DFT results

r²SCAN+rVV10 predicts that a surface Zr atom (bonded to 6 O, and to O of the adsorbate; 1.7 Å below the adsorbate-free surface's top heavy atom) beside intact adsorbed iPrOH on hydroxylated m-ZrO2(-111) slab with 4.5 bridge-bonded OH per nm² of surface (θ = 0.75 nm⁻²) (remark: a bond of the surface opens) has a shortest bond length Zr-O of 2.07 Å, a longest bond length Zr-O of 2.24 Å and a bond length Zr-O (to the adsorbate) of 2.24 Å.